DFT results

Task: estimate the r2SCAN result for Ru7Pt (Fmm2) (+2% uniaxial strain along [010]).
Answer: density of states within about 0.2 eV of the Fermi level 0.882 states/eV per atom, energy relative to the unstrained cell 9.587 meV/atom and uniaxial stress, positive in tension 10.98 GPa

Task: estimate the rVV10 result for the indium selenide In3Se4 (R-3m) (-3.6% uniaxial strain along [1-100], other dimensions held).
Answer: density of states within about 0.2 eV of the Fermi level 0.186 states/eV per atom, energy relative to the unstrained cell 9.597 meV/atom and uniaxial stress, positive in tension -3.355 GPa

Q: What does HSE06 give for SrHg2InBi intermetallic (C2/m) (remark: doubtful)?
A: The density of states within about 0.2 eV of the Fermi level is 0.125 states/eV per atom.

Task: estimate the r2SCAN result for Rh3Zn (Imm2).
Answer: density of states within about 0.2 eV of the Fermi level 0.672 states/eV per atom and mean Fermi velocity 4.355 10⁵ m/s

Task: estimate the HSE06 result for Cd4SnS3Te2 (R3m).
Answer: density of states within about 0.2 eV of the Fermi level 0.110 states/eV per atom

Q: What does PBEsol give for BaSr4Ca4 intermetallic (I4/mmm)?
A: The density of states within about 0.2 eV of the Fermi level is 1.243 states/eV per atom, the shear modulus (Hill average) is 7.40 GPa, the Young's modulus (Hill average) is 18.89 GPa, the elastic constant C11 is 28.34 GPa, the elastic constant C12 is 1.65 GPa and the elastic constant C13 is 12.13 GPa.

Task: estimate the PBEsol result for MnFe3Ga4 intermetallic (R3).
Answer: density of states within about 0.2 eV of the Fermi level 0.837 states/eV per atom, spin polarisation near the Fermi level -24.82 % and largest spin moment on one atom 2.474 μB

Q: What does optB86b-vdW give for Cu2CoAl2 intermetallic (I4/mmm)?
A: The density of states within about 0.2 eV of the Fermi level is 0.690 states/eV per atom, the spin polarisation near the Fermi level is -51.25 % and the largest spin moment on one atom is 1.113 μB.

Q: What does r2SCAN+D3(BJ) give for Zn7Cu intermetallic (Fmmm) (-4.5% biaxial strain in the (010) plane, other dimensions held) (remark: doubtful: the k-mesh, or the interpolation on it, may be too coarse)?
A: The density of states within about 0.2 eV of the Fermi level is 0.259 states/eV per atom.

Q: What does r2SCAN give for the cobalt platinum palladium silicide CoPtPd2Si5 (P3m1) (+1.5% uniaxial strain along [0001])?
A: The density of states within about 0.2 eV of the Fermi level is 0.341 states/eV per atom, the energy relative to the unstrained cell is 1.264 meV/atom and the uniaxial stress, positive in tension is 1.722 GPa.

Q: What does LDA (VWN) give for Mn2FePtPd2 (P4mm) (-1.5% uniaxial strain along [110]) (remark: not the ground state)?
A: The density of states within about 0.2 eV of the Fermi level is 0.678 states/eV per atom, the spin polarisation near the Fermi level is -53.06 % and the largest spin moment on one atom is 3.838 μB.

Task: estimate the LDA result for the platinum tantalum fluoride PtTaF6 (C2/m) (-1.2% biaxial strain in the (100) plane).
Answer: density of states within about 0.2 eV of the Fermi level 0.462 states/eV per atom, energy relative to the unstrained cell 0.759 meV/atom and mean in-plane stress, positive in tension -0.809 GPa

Q: What does rSCAN give for vanadium disulfide (P4_2/mnm) (+2.25% shear strain between [001] and [110])?
A: The density of states within about 0.2 eV of the Fermi level is 0.831 states/eV per atom.

Q: What does MS-B86bl give for In3As2Sb (P-3m1) (+2.4% uniaxial strain along [0001])?
A: The density of states within about 0.2 eV of the Fermi level is 0.477 states/eV per atom.

Q: What does PBEsol give for the barium aluminum oxide BaAlO3 (Pm-3m)?
A: The density of states within about 0.2 eV of the Fermi level is 0.971 states/eV per atom, the shear modulus (Hill average) is 65.37 GPa, the Young's modulus (Hill average) is 171.4 GPa, the elastic constant C11 is 225.4 GPa, the elastic constant C12 is 114.3 GPa and the elastic constant C44 is 72.87 GPa.

Task: estimate the r2SCAN result for the palladium silver antimonide Pd2AgSb (P4/mmm).
Answer: density of states within about 0.2 eV of the Fermi level 0.343 states/eV per atom and mean Fermi velocity 7.262 10⁵ m/s

Q: What does r2SCAN+SOC give for the strontium nickel copper phosphide Sr2NiCuP2 (P-6m2)?
A: The density of states within about 0.2 eV of the Fermi level is 0.363 states/eV per atom.

Task: estimate the r2SCAN result for the gadolinium chromium germanide GdCr2Ge2 (I4/mmm) (on the lattice of NpCr2Ge2).
Answer: density of states within about 0.2 eV of the Fermi level 0.384 states/eV per atom, spin polarisation near the Fermi level -17.36 % and largest spin moment on one atom 6.834 μB

Task: estimate the PBEsol result for Fe3Pt2Pd3 intermetallic (P-4m2).
Answer: density of states within about 0.2 eV of the Fermi level 0.922 states/eV per atom, spin polarisation near the Fermi level -48.19 % and largest spin moment on one atom 3.013 μB

Task: estimate the PBEsol result for FeSi-type chromium monosilicide (-4.5% uniaxial strain along [110]).
Answer: density of states within about 0.2 eV of the Fermi level 1.047 states/eV per atom, energy relative to the unstrained cell 27.68 meV/atom and uniaxial stress, positive in tension -16.51 GPa

Task: estimate the LDA result for the silver tin antimonide AgSn5Sb4 (I4/mmm).
Answer: density of states within about 0.2 eV of the Fermi level 0.552 states/eV per atom

Q: What does HSE06 give for Ni3Cu2Al intermetallic (C2/m) (remark: doubtful: the k-mesh, or the interpolation on it, may be too coarse)?
A: The density of states within about 0.2 eV of the Fermi level is 0.222 states/eV per atom.

Q: What does r2SCAN give for ScAuGa intermetallic (Imm2)?
A: The density of states within about 0.2 eV of the Fermi level is 0.305 states/eV per atom and the energy relative to the P-6m2 structure is -18.34 meV/atom.

Q: What does HSE06 give for Ge3Si4C3 (Cm) (at 12 GPa) (remark: doubtful: the k-mesh, or the interpolation on it, may be too coarse)?
A: The density of states within about 0.2 eV of the Fermi level is 0.096 states/eV per atom.